Computed values

## tetragonal CsF$_6$ScTl$_2$ in I4/m, no. 87, under an applied pressure of 8 GPa
r2SCAN0 results
calculated E$_{gap}$: 5.83 eV

## tetragonal BrH$_5$K$_2$Os in I4mm, no. 107
GGA-PBEsol results
remark: not the ground state; doubtful: it includes the strain energy of another functional's geometry
enthalpy of formation: -0.23 eV/atom

## rhombohedral ordered W$_{0.8}$Mo$_{0.2}$ in R-3m, no. 166, biaxially strained by -1% in the (0001) plane
PET-OMAD-S (machine-learned potential) results
remark: without LO-TO splitting
ω$_{max}$(Γ): 232 cm-1

## cuprite Cu$_2$O, uniaxial [111] strain of +3%, laterally clamped
GGA-PBEsol results
minimum optical phonon frequency ω$_{min}$ at the Γ point (imaginary modes negative): 64.71 cm-1

## orthorhombic As$_3$BiGa$_4$ in Pmm2, no. 25, under an applied pressure of 6 GPa
GGA-PBEsol results
V/N: 22.7 A^3/atom

## hexagonal HgNaSb in P6$_3$/mmc, no. 194
GGA-PBE results
V/N: 30.4 A^3/atom

## rhombohedral CGe$_3$PbSi$_3$ in R3m, no. 160
GFN1-xTB (tight binding) results
average DOS within approximately ±0.2 eV of the Fermi level: 0.223 states/eV per atom

## rhombohedral Co$_6$Ga$_3$Tm$_2$ in R-3c, no. 167
GGA-PBE results
enthalpy of formation: -0.21 eV/atom

## Al3B5N8 in Imm2
rev-vdW-DF2 results
enthalpy of formation: -0.91 eV/atom

## trigonal ordered Sn$_{0.5}$Si$_{0.5}$S$_2$ in P3m1, no. 156
GGA-PBE results
electron effective mass m*: 0.46 m₀

## hexagonal C$_2$N$_3$Nb$_4$Ta in P-6m2, no. 187
MACE-MPA-0 (machine-learned potential) results
bulk modulus B: 342 GPa

## monoclinic Ge$_5$Si$_9$ in C2, no. 5, biaxially strained by +1.6% in the (001) plane
GFN1-xTB (tight binding) results
remark: doubtful: the gap is so narrow that the bands may be inverted
orientationally averaged effective hole mass (harmonic average): 0.250 m₀

## zinc blende AlP in F-43m, no. 216
PBE+D3+SOC results
V/N: 20.7 A^3/atom

## monoclinic MgSb$_2$ in P2$_1$/m, no. 11
GGA-PBEsol results
lattice constant a: 4.579 Å
b-axis lattice constant: 4.033 Å
c: 8.443 Å
ρ$_{calc}$: 5.712 g/cc
mean NN distance: 2.929 Å
β angle of the conventional unit cell: 93.03 degrees

## hexagonal MoRu$_4$ in P-6m2, no. 187
GGA-PBEsol results
lattice constant a: 2.710 Å
c: 21.56 Å
ρ$_{calc}$: 12.11 g/cc
mean NN distance: 2.647 Å
distance from ruthenium to the closest atom in its first coordination shell: 2.624 Å
distance from ruthenium to the furthest atom in its first coordination sphere: 2.715 Å

## monoclinic GeN$_4$Si$_2$ in P2$_1$/m, no. 11, biaxially strained by -1.6% in the (001) plane
GGA-PBE results
V/N: 11.0 A^3/atom

## orthorhombic GeNiSiTi in Pmn2$_1$, no. 31
revPBE results
V/N: 14.3 A^3/atom

## rutile GeO$_2$, input structure in space group 58, Pnnm
LDA results
total energy with respect to the rutile-type structure: 0.000 meV/atom

## Cu3Au-type Pt$_3$Zn
GGA-PBE results
bulk modulus B: 215 GPa

## tetragonal ordered Hf$_{0.5}$Ti$_{0.5}$SiO$_4$ in I-4m2, no. 119, biaxially strained by -1.2% in the (001) plane
PET-OMat-S (machine-learned potential) results
V/N: 10.3 A^3/atom

## trigonal Bi$_2$Cd$_2$Te$_5$ in P-3m1, no. 164
LDA (VWN) results
remark: doubtful
average DOS within approximately ±0.2 eV of the Fermi level: 0.090 states/eV per atom

## Ti2Si3C5 in P3m1, at 2 GPa
MACE-MPA-0 (machine-learned potential) results
V/N: 11.5 A^3/atom

## triclinic BiF$_{10}$P in P-1, no. 2, biaxially strained by +1% in the (010) plane
PBE+D3(BJ) results
lattice constant a: 5.240 Å
b-axis lattice constant: 5.352 Å
c: 7.444 Å
ρ$_{calc}$: 3.883 g/cc
mean NN distance: 1.789 Å
distance from bismuth to the closest atom in its first coordination shell: 1.986 Å

## monoclinic AuP$_2$SbSe$_6$ in C2, no. 5, in the AgP$_2$SbSe$_6$ lattice
LDA results
remark: doubtful
electron effective mass m*: 0.79 m₀

## hexagonal Al$_3$N$_8$V$_3$ in P-6, no. 174, uniaxial [1-100] strain of +1.6%, laterally clamped
MACE-MPA-0 (machine-learned potential) results
strain energy: 1.886 meV/atom
uniaxial stress (+ tensile, − compressive): 2.975 GPa

## monoclinic ordered GeS$_{0.2}$Te$_{0.8}$ in Cm, no. 8, under biaxial strain of +2.4% in the (001) plane, other dimensions fixed
GGA-PBEsol results
remark: doubtful
orientationally averaged effective hole mass (harmonic average): 0.155 m₀

## orthorhombic Au$_2$Cu$_2$In$_3$Sn in Pmm2, no. 25
r²SCAN results
enthalpy of formation: -0.09 eV/atom

## HfGe3O8 in I4/mmm, on the lattice of HfZr3O8
r²SCAN results
remark: doubtful
average DOS within approximately ±0.4 eV of the Fermi level: 0.058 states/eV per atom

## Ni2Cu3Al5 in P4/mmm, +1.5% shear strain between [001] and [100]
GGA-PBEsol results
average DOS within approximately ±0.2 eV of the Fermi level: 0.226 states/eV per atom

## trigonal ordered Ge$_{0.25}$Si$_{0.75}$C in P3m1, no. 156
HSE06@PBE results
calculated min. direct gap: 3.652 eV

## monoclinic ordered Sn$_{1.5}$Ge$_{1.5}$N$_4$ in C2, no. 5, [100] axis strained uniaxially by +0.5%
GLLB-SC results
remark: doubtful
orientationally averaged effective hole mass (harmonic average): 1.528 m₀

## hexagonal KO$_2$Sm in P6$_3$/mmc, no. 194
GGA-PBEsol results
average DOS within approximately ±0.2 eV of the Fermi level: 1.491 states/eV per atom
spin polarization ratio near the Fermi energy: 95.58 %
largest atomic spin magnetic moment: 4.992 Bohr magnetons